DFT results

Compound; Space group; Theory; Remark; ΔHf [eV/atom]
Hg3NCl3; Pm; GGA-PBEsol; -; -0.2
BaLaSc₂O₆; No. 225; GGA-PBEsol; -; -3.1
MnNb₂Rh₃; No. 123; SevenNet-l3i5 (machine-learned potential); "not the ground state; doubtful: it relaxed to a cell whose proportions differ from the given one's by over 8%"; -0.3
Pd4CuIn3; P4/mmm; r²SCAN; -; -0.5
Cu₂GaGe₃; No. 115; vdW-DF2; doubtful: it includes the strain energy of another functional's geometry; 0.3
Ag₂CdZrS₄; No. 121; r²SCAN; -; -0.9
LaAu₂AgGa₂; No. 164; AM05; -; -0.5
MgIn₂Se₄ (magnesium indium selenide); No. 121; r²SCAN; -; -0.9
Ca₂Ga₂In; No. 71; r²SCAN+SOC; -; -0.5
ScPt₂Ga; No. 139; rev-vdW-DF2; -; -1.0
Mg₂Si₂AsP₃; No. 5; GGA-PBEsol; -; -0.4
MnSi2; P6222; AM05; doubtful: it includes the strain energy of another functional's geometry; -0.4
AgAlSeTe; No. 9; GGA-PBEsol; -; -0.4
Cs2CdCl2Br2; I4/mmm; r²SCAN-L; -; -1.8
Mg3TaNb2N6; C2/m; r²SCAN; -; -1.2
ordered Ge₃.₅Si₁.₅C₂; No. 160; LDA; doubtful: it includes the strain energy of another functional's geometry; 0.5
Cs2AuH5; I4mm; PBEsol+SOC; doubtful: it includes the strain energy of another functional's geometry; -0.2
SbInF₆; No. 148; r²SCAN; -; -2.5
GaPTe₂Se₂; No. 1; PET-OMAD-S (machine-learned potential); doubtful: it relaxed to a cell whose proportions differ from the given one's by over 8%; -0.1
Hg₆SSe₂Te₃; No. 156; GGA-PBEsol; -; -0.1
Ga₄AsBi₃; No. 215; r²SCAN; -; -0.1
Ga₃PAs₂; No. 36; GGA-PBEsol; -; -0.3
Sn₃Se₂I₂; No. 12; HSE; -; -0.5
SnSi4; C2/m; SCAN; doubtful: it includes the strain energy of another functional's geometry; 0.1
HfZr₂Rh; No. 123; r²SCAN; -; -0.4
ordered Ta₀.₅Nb₀.₅N; No. 26; PET-OMAD-S (machine-learned potential); -; -0.9
Na₃H₂F; No. 139; RPA@r²SCAN; -; -1.2
CaAgSeCl; No. 166; r²SCAN+D4; doubtful: it includes the strain energy of another functional's geometry; -1.6
KBa₂O₆At; No. 148; LAK; doubtful: it includes the strain energy of another functional's geometry; -1.9
ZrMoIr₆; No. 123; PET-MAD-S 1.6 (machine-learned potential); -; -0.6
TiAuGa; No. 216; MS2; -; -0.4
stannite Cu₂ZnSiTe₄; -; r²SCAN; -; -0.2